DFT results

LDA run on C15 HfZn2 (Fd-3m), +0.8% biaxial strain in the (001) plane finished: electronic DOS in a window of about ±0.2 eV centered on the Fermi energy = 1.105 states/eV per atom, strain energy Es = 1.808 meV/atom, mean biaxial stress (tension positive) = 2.297 GPa